Calculated properties

transition-state theory on r2SCAN+rVV10 run on OH-functionalized amorphous SiO2 at 4.1 OH/nm², etch step (*O)SiF3 + FNO(g) → *ONO + SiF4(g) (FNO breaking the last Si-O back bond; once the site has reacted with 2 HF), Si center with bond distances of 1.56, 1.57 and 1.57 Å to F and 1.60 Å to O before reaction, 1.60 Å bond cleaved, 1.45 nm² simulation cell (remark: this method missed its lab check on barriers; a lower path may exist; one patch of a glass that a learned potential made; one site of one small amorphous model; the products lie above the transition state; the surface is metastable, as it has a lower form) finished: log10 of the rate of crossing the barrier in s⁻¹ (from the gas at 1 Torr, per free site, 25 °C) = 2.1, log10 of the rate of crossing the barrier in s⁻¹ (from the gas at 1 Torr, per free site, 250 °C) = 1.8, log10 of the rate of crossing the barrier in s⁻¹ (from the gas at 1 Torr, per free site, 600 °C) = 1.9, log10 of the rate constant of crossing the barrier in s⁻¹ (from the adsorbed state, 25 °C) = 5.5, log10 of the rate constant of crossing the barrier in s⁻¹ (from the adsorbed state, 250 °C) = 8.0, log10 of the rate constant of crossing the barrier in s⁻¹ (from the adsorbed state, 600 °C) = 9.4
transition-state theory on HSE06-D3(BJ)//r2SCAN+rVV10 with a ωB97M-V cluster correction run on H-terminated Si(110) (one H per surface Si atom), etch step (*Si)(*SiH)2SiF + H2O(g) → (*SiH)2SiF(OH) + *SiH (H2O breaking the Si-Si back bond), simulation cell of 1.25 nm² (remark: r2SCAN+rVV10 missed its lab check on barriers; a higher saddle may lie on the way) finished: log10 of the rate of crossing the barrier in s⁻¹ (from the gas at 1 Torr, per free site, 25 °C) = -16.4, log10 of the rate of crossing the barrier in s⁻¹ (from the gas at 1 Torr, per free site, 250 °C) = -8.3, log10 of the rate of crossing the barrier in s⁻¹ (from the gas at 1 Torr, per free site, 600 °C) = -3.9, log10 of the rate constant of crossing the barrier in s⁻¹ (from the adsorbed state, 25 °C) = -10.4, log10 of the rate constant of crossing the barrier in s⁻¹ (from the adsorbed state, 250 °C) = -1.4